## reaction Ir(EtCp)* → Ir(cyclo[C(CH2CH2)CHCHCHCH])* + H* on Ir(100)
harmonic transition-state theory on r²SCAN+rVV10//rev-vdW-DF2 results
remark: the same calculation in rev-vdW-DF2 missed its lab check on barriers
log10 of the forward rate constant in s⁻¹ (200 °C): 7.6
log10 of the forward rate constant in s⁻¹ (300 °C): 8.4
log10 of the forward rate constant in s⁻¹ (400 °C): 8.9

## formation of 2 NH2* from N2H4* on Ru(10-15) at a precoverage of 8.9 NH nm⁻², A = 1.35 nm²
harmonic transition-state theory on RPBE//rev-vdW-DF2 results
remark: the layer rearranges into a higher form than its reference, and a lower one may exist
log10 of the forward rate constant in s⁻¹ (200 °C): 3.0
log10 of the forward rate constant in s⁻¹ (300 °C): 4.7
log10 of the forward rate constant in s⁻¹ (400 °C): 6.0
log10 of the backward rate constant in s⁻¹ (300 °C, per site at unit coverages): -14.2

## the reaction CH3CH2I* → CH3CHI* + H* on Mo(110) precovered with 1.7 C6H6 per nm², 1.75 nm² cell
harmonic transition-state theory on optB88-vdW//rev-vdW-DF2 results
remark: the same calculation in rev-vdW-DF2 missed its lab check on clean surfaces' barriers; only an estimate, as no saddle converged; may be too fast, as any rise to the separated fragments isn't counted; a reactant or product has no intact minimum; further bonds break past the saddle
log10 of the forward rate constant in s⁻¹ (200 °C): 9.5
log10 of the forward rate constant in s⁻¹ (300 °C): 9.8
log10 of the forward rate constant in s⁻¹ (400 °C): 10.0

## reaction Ni(Me-amd)2* → Ni(CH3NC(CH3)NCH2)(Me-amd)* + H* on Al/Ni-terminated NiAl(110) precovered with 7.3 CH3 per nm², 1.64 nm² cell, Me-amd: N,N'-dimethylacetamidinate
harmonic transition-state theory on RPBE//rev-vdW-DF2 results
remark: the surface itself rearranges; a bond is so stretched that an adsorbate may be little more than its pieces; the layer rearranges into a higher form than its reference, and a lower one may exist; the barrier may be far too high, as the path may not begin at the reactant's lowest pose; may be too fast, as any rise to the separated fragments isn't counted; the reactant is unbound in this method, so this means little
log10 of the forward rate constant in s⁻¹ (200 °C): -6.4
log10 of the forward rate constant in s⁻¹ (300 °C): -3.1
log10 of the forward rate constant in s⁻¹ (400 °C): -0.8

## reaction Ni(tmeda)Cl2* → Ni(tmeda)Cl* + Cl* on Ni/Si-terminated NiSi(111) precovered with 2.6 H per nm², 1.54 nm² cell, tmeda: tetramethylethylenediamine
harmonic transition-state theory on optB88-vdW//rev-vdW-DF2 results
remark: the same calculation in rev-vdW-DF2 missed its lab check on clean surfaces' barriers; an adsorbed state may be short-lived; may be too fast, as any rise to the separated fragments isn't counted
log10 of the forward rate constant in s⁻¹ (200 °C): 10.9
log10 of the forward rate constant in s⁻¹ (300 °C): 11.2
log10 of the forward rate constant in s⁻¹ (400 °C): 11.4

## the reaction Rh(CH2CHCH2)(CH2CHCH)* → Rh(CH2CHCH2)* + CH2CHCH* on Al/Rh-terminated RhAl(110) precovered with 11.9 Al per nm², 1.01 nm² cell
harmonic transition-state theory on RPBE//rev-vdW-DF2 results
remark: DFT didn't follow the whole path
log10 of the forward rate constant in s⁻¹ (200 °C): 9.1
log10 of the forward rate constant in s⁻¹ (300 °C): 9.8
log10 of the forward rate constant in s⁻¹ (400 °C): 10.3
log10 of the backward rate constant in s⁻¹ (300 °C, per site at unit coverages): -4.7

## dissociation of adsorbed CH3C(O)CHCCH2 into adsorbed CH2CCHC(CH2)O and H on the Al/Ru-terminated RuAl(110) surface
harmonic transition-state theory on r²SCAN+rVV10//rev-vdW-DF2 results
remark: the same calculation in rev-vdW-DF2 missed its lab check on barriers; the slab's lower magnetic state isn't used
log10 of the forward rate constant in s⁻¹ (200 °C): 8.6
log10 of the forward rate constant in s⁻¹ (300 °C): 9.3
log10 of the forward rate constant in s⁻¹ (400 °C): 9.7
log10 of the backward rate constant in s⁻¹ (300 °C, per site at unit coverages): 6.9
log10 of the reaction probability per collision from the gas (300 °C): 0.0

## reaction Ni(EtCp)* + H* → Ni* + EtCpH* on Al-terminated Ni2Al3(10-11), EtCpH: 1-ethylcyclopentadiene
harmonic transition-state theory on optB88-vdW//rev-vdW-DF2 results
remark: the same calculation in rev-vdW-DF2 missed its lab check on barriers; the surface itself rearranges; the saddle is only one stage's, and another may be higher; DFT didn't follow the whole path
log10 of the forward rate constant in s⁻¹ (200 °C, per site at unit coverages): -17.8
log10 of the forward rate constant in s⁻¹ (300 °C, per site at unit coverages): -12.6
log10 of the forward rate constant in s⁻¹ (400 °C, per site at unit coverages): -9.0

## decomposition CHCHCHC* → CHCHC* + CH* on MoSi2(110) (tetragonal, Mo/Si-terminated)
harmonic transition-state theory on RPBE//rev-vdW-DF2 results
log10 of the forward rate constant in s⁻¹ (200 °C): -1.1
log10 of the forward rate constant in s⁻¹ (300 °C): 1.5
log10 of the forward rate constant in s⁻¹ (400 °C): 3.3
log10 of the backward rate constant in s⁻¹ (300 °C, per site at unit coverages): -5.6

## the reaction RhCl(CO)2* + Si* → Rh(CO)2* + SiCl* on Rh(100)
harmonic transition-state theory on optB88-vdW//rev-vdW-DF2 results
remark: the same calculation in rev-vdW-DF2 missed its lab check on barriers; a lower path, on which other bonds change too, may exist
log10 of the forward rate constant in s⁻¹ (200 °C, per site at unit coverages): 4.9
log10 of the forward rate constant in s⁻¹ (300 °C, per site at unit coverages): 6.3
log10 of the forward rate constant in s⁻¹ (400 °C, per site at unit coverages): 7.3
log10 of the backward rate constant in s⁻¹ (300 °C, per site at unit coverages): 3.7

## the reaction Hf(NH3)I4* → Hf(NH2)I4* + H* on Hf/N-terminated HfN(100)
harmonic transition-state theory on optB88-vdW//rev-vdW-DF2 results
remark: the same calculation in rev-vdW-DF2 missed its lab check on barriers; a much lower path may exist
log10 of the forward rate constant in s⁻¹ (200 °C): -5.1
log10 of the forward rate constant in s⁻¹ (300 °C): -2.1
log10 of the forward rate constant in s⁻¹ (400 °C): 0.0
log10 of the backward rate constant in s⁻¹ (300 °C, per site at unit coverages): -8.1

## reaction CuI* + Al* → AlI* + Cu* on Al/Cu-terminated η2-CuAl(001) (axes b < c < a)
harmonic transition-state theory on r²SCAN+rVV10//rev-vdW-DF2 results
remark: the same calculation in rev-vdW-DF2 missed its lab check on barriers
log10 of the forward rate constant in s⁻¹ (200 °C, per site at unit coverages): 4.0
log10 of the forward rate constant in s⁻¹ (300 °C, per site at unit coverages): 5.5
log10 of the forward rate constant in s⁻¹ (400 °C, per site at unit coverages): 6.5
log10 of the backward rate constant in s⁻¹ (300 °C, per site at unit coverages): 10.5

## reaction CH3CHCH2N(CH3)CH3* → CH3CHCH2* + N(CH3)2* on Al/Cu-terminated θ-CuAl2(101)
harmonic transition-state theory on r²SCAN+rVV10//rev-vdW-DF2 results
remark: the same calculation in rev-vdW-DF2 missed its lab check on barriers
log10 of the forward rate constant in s⁻¹ (200 °C): 4.3
log10 of the forward rate constant in s⁻¹ (300 °C): 6.2
log10 of the forward rate constant in s⁻¹ (400 °C): 7.5
log10 of the backward rate constant in s⁻¹ (300 °C, per site at unit coverages): 2.1

## CHCHCHCHC(ads) → CCHCHCHC(ads) + H(ads) on the Pt(111) surface
harmonic transition-state theory on rev-vdW-DF2 results
remark: this method missed its lab check on barriers
log10 of the forward rate constant in s⁻¹ (200 °C): 8.5
log10 of the forward rate constant in s⁻¹ (300 °C): 9.4
log10 of the forward rate constant in s⁻¹ (400 °C): 10.1
log10 of the backward rate constant in s⁻¹ (300 °C, per site at unit coverages): 5.7

## reaction SiH3CH3* → SiH2CH3* + H* on Si-terminated CoSi2(111) precovered with 2.7 Me-amd per nm², 1.49 nm² cell, Me-amd: N,N'-dimethylacetamidinate
harmonic transition-state theory on RPBE//rev-vdW-DF2 results
remark: the layer rearranges into a lower form than its reference; the layer has a lower arrangement that the search missed; counts from the reactant's rearranged layer; the top may be too high, as its layer is in a higher form than the reactant's; the reactant is unbound in this method, so this means little
log10 of the forward rate constant in s⁻¹ (200 °C): -5.6
log10 of the forward rate constant in s⁻¹ (300 °C): -2.8
log10 of the forward rate constant in s⁻¹ (400 °C): -0.8

## surface reaction CoH(PF3)4(ads) → Co(PF3)4(ads) + H(ads) on Co/Si-terminated CoSi(100) with 14.1 Si adatoms per nm², A = 1.56 nm²
harmonic transition-state theory on RPBE//rev-vdW-DF2 results
remark: the surface itself rearranges; may be too fast, as any rise to the separated fragments isn't counted; the reactant is unbound in this method, so this means little
log10 of the forward rate constant in s⁻¹ (200 °C): 9.3
log10 of the forward rate constant in s⁻¹ (300 °C): 10.0
log10 of the forward rate constant in s⁻¹ (400 °C): 10.5

## the reaction ZrCpCl3* + H* → ZrCpCl2* + HCl* on Al-terminated D023-ZrAl3(110)
harmonic transition-state theory on optB88-vdW//rev-vdW-DF2 results
remark: the same calculation in rev-vdW-DF2 missed its lab check on barriers; the path's real top is probably higher; only an estimate, as no saddle converged
log10 of the forward rate constant in s⁻¹ (200 °C, per site at unit coverages): -2.9
log10 of the forward rate constant in s⁻¹ (300 °C, per site at unit coverages): -0.1
log10 of the forward rate constant in s⁻¹ (400 °C, per site at unit coverages): 1.9
log10 of the backward rate constant in s⁻¹ (300 °C, per site at unit coverages): 10.6

## SiCl4* → SiCl3* + Cl* on a RuSi(110) slab (CsCl type, Ru/Si-terminated) with a preadsorbed F coverage of 12.3 nm⁻², A = 0.97 nm²
harmonic transition-state theory on optB88-vdW//rev-vdW-DF2 results
remark: the same calculation in rev-vdW-DF2 missed its lab check on clean surfaces' barriers; the surface itself rearranges; the layer rearranges into a lower form than its reference; an adsorbed state may be short-lived; the layer has a lower arrangement that the search missed; counts from the reactant's rearranged layer; the top may be too high, as its layer is in a higher form than the reactant's; may include a further rebuilding of the surface; only an estimate, as no saddle converged; DFT didn't follow the whole path
log10 of the forward rate constant in s⁻¹ (200 °C): -27.8
log10 of the forward rate constant in s⁻¹ (300 °C): -21.1
log10 of the forward rate constant in s⁻¹ (400 °C): -16.4